Computed values

Calculations on the (110) surface of HfFeRhAl [F-43m] (8.6 Å film) with DFT-PBEsol yield a surface energy of 2.4 J/m2. With r2SCAN+D3(BJ)+SOC, we obtain for the Hf4CN3(110) surface [P4/mmm] (slab thickness = 6.8 Å) (remark: doubtful: it includes the strain energy of another functional's geometry) a surface energy of 2.0 J/m2. With r2SCAN+rVV10, we obtain for the Y2Ge5(100) surface [Pmmn] (slab thickness = 3.9 Å) (remark: doubtful: it includes the strain energy of another functional's geometry) a surface energy of 1.0 J/m2. With DFT-PBEsol, we obtain for the HfNi8(110) surface [I4/mmm] (slab thickness = 10.7 Å) a surface energy of 2.6 J/m2. Calculations on the La2IrPd(110) surface [P4/mmm] (slab thickness = 7.6 Å) with DFT-HSE06 (remark: doubtful: it includes the strain energy of another functional's geometry) yield a surface energy of 0.9 J/m2. Calculations on the (11-20) surface of PbMn2O6 [P-31m] (7.4 Å film) with DFT-HSE06 (remark: not the ground state; doubtful: it includes the strain energy of another functional's geometry) yield a surface energy of 1.7 J/m2. With DFT-PBEsol, we obtain for the V5Ru6Si(010) surface [Cmmm] (slab thickness = 19.0 Å) a surface energy of 2.9 J/m2. Calculations on the IrCoGe4(101) surface [P4/mmm] (slab thickness = 6.6 Å) with DFT-r2SCAN yield a surface energy of 0.8 J/m2. Calculations on the (001) surface of Mg2IrZn2 [C2/c] (9.9 Å film) with BLYP (remark: doubtful: it includes the strain energy of another functional's geometry) yield a surface energy of 1.0 J/m2. Calculations on the Ag3Zn4Al4(100) surface [P-1] (slab thickness = 14.1 Å) with r2SCAN+SOC (remark: doubtful: it includes the strain energy of another functional's geometry) yield a surface energy of 1.1 J/m2. Calculations on the Pd4Ni2Ge2Si(010) surface [Amm2] (slab thickness = 16.3 Å) with PET-OMat-S (machine-learned potential) yield a surface energy of 1.4 J/m2. Calculations on the (110) surface of Ga2AsBi [I-42d] (6.4 Å film) with DFT-r2SCAN yield a surface energy of 0.6 J/m2. Calculations on the Mg5In2Sn2(001) surface [C2/m] (slab thickness = 18.5 Å) with DFT-r2SCAN yield a surface energy of 0.6 J/m2. With DFT-HSE06, we obtain for the Sc5IrZn4(101) surface [P4/mmm] (slab thickness = 12.8 Å) (remark: doubtful: it includes the strain energy of another functional's geometry) a surface energy of 1.6 J/m2. Calculations on the Zr4CrZn3(110) surface [P4/mmm] (slab thickness = 6.9 Å) with MACE-MPA-0 (machine-learned potential) yield a surface energy of 1.6 J/m2. Calculations on the (10-10) surface of CaY2Cu6 [P6/mmm] (6.3 Å film) with DFT-PBEsol yield a surface energy of 1.5 J/m2. With HISS, we obtain for the (100) surface of In2Al3Sb5 [I-4m2] (4.5 Å film) (remark: doubtful: it includes the strain energy of another functional's geometry) a surface energy of 0.5 J/m2. With DFT-PBEsol, we obtain for the (100) surface of Ca3N2 [C2/m] (4.9 Å film) a surface energy of 0.9 J/m2. With DFT-r2SCAN, we obtain for the V2Ti2O7(010) surface [P-1] (slab thickness = 10.0 Å) a surface energy of 1.0 J/m2. With PET-OMat-S (machine-learned potential), we obtain for the VRu3(0001) surface [P63/mmc] (slab thickness = 4.2 Å) a surface energy of 2.1 J/m2. Calculations on the La3GeS2(001) surface [Immm] (slab thickness = 12.5 Å) with DFT-HSE06 (remark: doubtful: it includes the strain energy of another functional's geometry) yield a surface energy of 0.8 J/m2. Calculations on the ordered RbMg0.5Cd0.5F3(110) surface [Fm-3m] (slab thickness = 6.0 Å) with BLYP+D3(BJ) (remark: doubtful: it includes the strain energy of another functional's geometry) yield a surface energy of 1.2 J/m2. With DFT-PBEsol, we obtain for the Au3Ag2CuIn2(010) surface [Cm] (slab thickness = 7.5 Å) a surface energy of 0.7 J/m2. Calculations on the VW2Cr3(101) surface [P4/mmm] (slab thickness = 11.2 Å) with OFR2 (remark: doubtful: it includes the strain energy of another functional's geometry) yield a surface energy of 3.8 J/m2. With SevenNet-l3i5 (machine-learned potential), we obtain for the La2Rh2Au(100) surface [P4/mbm] (slab thickness = 7.4 Å) a surface energy of 0.8 J/m2. Calculations on the Cs3AuO(10-10) surface [P63/mmc] (slab thickness = 6.7 Å) with DFT-PBEsol yield a surface energy of 0.1 J/m2. Calculations on the (10-11) surface of YCr6Ge6 [P6/mmm] (11.6 Å film) with DFT-r2SCAN yield a surface energy of 1.8 J/m2. With MACE-MPA-0 (machine-learned potential), we obtain for the SrNi4In2(101) surface [I4/mcm] (slab thickness = 11.0 Å) a surface energy of 1.0 J/m2. With DFT-PBEsol, we obtain for the MnPd2In(110) surface [Fm-3m] (slab thickness = 6.7 Å) a surface energy of 1.3 J/m2. With optB88-vdW, we obtain for the full-Heusler VRu2Ga(110) surface (slab thickness = 4.2 Å) (remark: doubtful: it includes the strain energy of another functional's geometry) a surface energy of 2.3 J/m2. Calculations on the In3NSb2(100) surface [I-4m2] (slab thickness = 4.2 Å) with DFT-PBEsol yield a surface energy of 0.3 J/m2. With WC, we obtain for the Ca2HgSn(110) surface [Fm-3m] (slab thickness = 16.0 Å) (remark: doubtful: it includes the strain energy of another functional's geometry) a surface energy of 0.7 J/m2.